Computed values

When Al in place of Zr at the 180° domain wall on (100) in polar orthorhombic (Pca21) ZrO2 (with the tetragonal pattern kept and the polar layers in register, charge -1, defect at (0, 0, 0) of the non-polar parent's cell, one defect per 51 Å² of wall, wall moving with oxygen staying in its cation tetrahedron) is calculated with HSE06 on r2SCAN+rVV10 geometries (remark: not checked against measurements; the fixed cell favours places midway through a step; depends on the cell's width; uncorrected for its images' field, which can attract the wall), the overall barrier to wall passage through the defect, lower-barrier direction is 0.306 eV and the overall energy barrier for the domain wall to pass the defect, harder direction is 0.313 eV.
When substitutional phosphorus on the oxygen site (PO) in bixbyite In<sub>2</sub>O<sub>3</sub> (charge +2, spin 1/2, about C1 symmetry, nucleus: In with 5 O at 2.09 to 2.22 Å and 1 P at 2.64 Å, 2.64 Å from the atom with the most spin) is calculated with r2SCAN on HSE06 geometries (remark: this charge is never the stable one), the ¹¹⁵In nuclear quadrupole coupling constant is 125 MHz and the Voronoi spin population of the atom is 0.024 electrons.
We ran r2SCAN+rVV10 on aniline adsorbed on fluorinated monoclinic ZrO2(001), with 7.5 bridging F per nm² (coverage 0.93 per nm², intact) and found that its deformation energy of the substrate is 0.21 eV, its E<sub>def</sub>(adsorbate) is 0.06 eV, its interaction energy of the strained adsorbate and surface in the distortion/interaction analysis is -1.80 eV and its nonlocal dispersion contribution to the adsorption energy is -0.42 eV.
When one Zr atom on free-standing monolayer 1T-HfSe2 with one Se vacancy in the upper face (where it lands from below) is calculated with r2SCAN+rVV10 (remark: this method missed its lab check), the signed height from the midplane of the layer, positive above is -2.26 Å.
When the reaction Pt(CH3)2(CO)2* → Pt(CH3)2(CO)* + CO* on Si-terminated PtSi(011) (axes b < a < c) precovered with 3.8 CH3 per nm² (periodic surface cell of 1.58 square nanometres) is calculated with harmonic transition-state theory on optB88-vdW//rev-vdW-DF2 (remark: the same calculation in rev-vdW-DF2 missed its lab check on clean surfaces' barriers; may be too fast, as any rise to the separated fragments isn't counted), the log10 k<sub>fwd</sub> (s⁻¹) at 200 °C is 11.5, the log10 k<sub>fwd</sub> (s⁻¹) at 300 °C is 11.8, the log10 k<sub>fwd</sub> (s⁻¹) at 400 °C is 12.1 and the log₁₀ of the reaction probability per gas-surface collision at 300 °C, without blocking by the layer is 0.0.
When the reaction O-La(C5H5)2* + O3 → O-La(C5H5)(C5H5O3)* (oxidant's insertion; following O-H* + LaCp3 → O-La(C5H5)2* + CpH; the grafted La is bonded to two O and two OH of the surface) on α-cristobalite SiO<sub>2</sub>(101) with single silanols (one OH per surface Si) at 4.9 per nm² (1.63 nm² simulation cell) is calculated with RPBE//r2SCAN+rVV10 (remark: not checked against measurements), the reaction energy at the most stable site found, from separated reactants to product is -0.13 eV.
When N on P's site next to Te on P's site in zinc-blende GaP (space group F-43m) (charge +1, Cs symmetry, local vibrational mode: the 3rd highest of 3) is calculated with HSE06 at r2SCAN's lattice, the harmonic vibrational frequency (64-site supercell, single k-point) is 488 cm^-1.
When a Si vacancy near the interface of Al2O3 on 4H-SiC(0001) (0.8 Å into the 4H-SiC from interface 1, the Si face, (0001), of 4H-SiC against Al2O3, at a site bonded to 3 C + 1 O) is calculated with r²SCAN (remark: one site in one model; the defect moves or rebonds away from this site; not converged with the cell's size; the same calculation in HSE06 missed its lab check), the (+2/-4) charge transition level above the VBM of 4H-SiC is 1.18 eV.
When gaseous InF2(OH) (name: difluoro(hydroxo)indium) is calculated with binary-encounter-Bethe (BEB) theory on G0W0 levels//ωB97X-D3(BJ) (remark: this method missed its lab check), the maximum total ionisation cross section by electron impact is 8.35 Å².
When the aqueous conversion of [Pb(H2PO4)2(H2O)3] (roughly square pyramidal, singlet, ligand bound by 2 phosphoryl O, protonated at phosphoryl O ×4) to [Pb(H2PO4)2(H2O)] (trigonal pyramidal, singlet, ligand bound by 2 phosphoryl O, protonated at phosphoryl O ×4) (balanced by liquid water; ligand, in any protonation state: phosphate) is calculated with ωB97M-V/SMD//B3LYP-D4 with no outer waters (remark: not checked against measurements), the ΔG° at 25 °C is -6.8 kJ mol⁻¹.
We ran r²SCAN on substitutional copper on the titanium site (CuTi) in rutile TiO<sub>2</sub> (space group P4<sub>2</sub>/mnm) (spin magnetic moments of 1 and 0 μB in charge states -2 and -3, respectively) (remark: depends on the cell's size; the host also self-traps holes; such values missed their lab check) and found that its emission bandwidth at 0 K for hole capture by a center of charge -3 is 0.45 eV.
When the gas-phase dissociative ionization e⁻ + YCl3(PMe3) → YCl2(PMe3)⁺ + Cl + 2 e⁻ is calculated with ωB97M-V//ωB97X-D3(BJ) (remark: not checked against measurements), the 0 K thermochemical limit for the reaction is 11.00 eV.